DFT results

Compound	Symmetry	System	Theory	WF [eV]	measured
Pd5Al2Si(031)	Pbam, No. 55	-	r2SCAN	4.8	-
Pr2HoSi2(201)	P4/mbm, No. 127	-	r2SCAN	3.4	-
La3Si(111)	Pnma, No. 62	-	r2SCAN	2.5	-
Re2Fe3Al4(20-1)	C2/m, No. 12	-	r2SCAN	4.4	-
Dy2NiSb4	P-4m2	(112) surface, no spin	r2SCAN+rVV10	4.3	-
Ta2Te(001)	P4/nmm, No. 129	-	LDA	4.0	-
L12 FeNi3(221)	Pm-3m, No. 221	-	r2SCAN	4.5	-
Ti5Ir(041)	Cmmm, No. 65	-	r2SCAN	3.6	-
CsCl-type osmium monosilicide(100)	-	-	r2SCAN	4.6	-
MgZr5N6(10-1)	C2/m, No. 12	-	r2SCAN	2.0	-
Sc4BiS2(131)	Cmcm, No. 63	-	r2SCAN+rVV10	3.5	-
Lu3Ni2Ga4(100)	Pnma, No. 62	ISPIN = 1	r2SCAN	3.3	-
1T-germanium ditelluride(11-20)	P-3m1, No. 164	-	r2SCAN+rVV10	4.9	-
Co2Ni5(201)	C2/c, No. 15	-	r2SCAN+rVV10	5.1	-
TiPt2Cu(112)	I4/mmm, No. 139	-	r2SCAN	4.8	-
zirconium monoboride(0001)	R-3m, No. 166	-	PBEsol	4.7	ZrB (Fm-3m): work function 4.48 eV (Richardson work function, thermionic emission)
Ba3TlN(110)	C2/m, No. 12	-	r2SCAN	2.5	-
PbZr2O2	I4/mmm	(102) surface	r2SCAN	3.5	-
Ba5In2Bi6(130)	Pbam, No. 55	-	r2SCAN+rVV10	3.5	-
Ta4ZnB	P4/mcc	(211) surface	PBEsol	4.5	-
MnCo5Ga4(10-11)	R-3m, No. 166	-	r2SCAN	4.5	-
LaIr3(0001)	R-3m, No. 166	-	r2SCAN	2.7	-
Ca3Ir(010)	Pnma, No. 62	-	r2SCAN	2.8	-
Zr5InPb3(11-22)	P63/mcm, No. 193	-	r2SCAN	4.0	-
Li3Pb(110)	Fm-3m, No. 225	-	r2SCAN+rVV10	3.8	-
MgHf2Pt2(111)	P4/mbm, No. 127	-	r2SCAN	4.0	-
Mn2Fe3Ge(112)	I41/amd, No. 141	-	r2SCAN	3.9	-
NiZnAl4(101)	I41/amd, No. 141	ISPIN = 1	r2SCAN	4.4	-
AcCu3(11-20)	P63/mmc, No. 194	-	r2SCAN	3.4	-
MgCoGe2(112)	Cmcm, No. 63	ISPIN = 1	r2SCAN	4.3	-
ZrGeSi(021)	Cmcm, No. 63	-	r2SCAN	4.8	-
Zr3CBi	Cmcm	(010) surface	r2SCAN+rVV10	4.2	-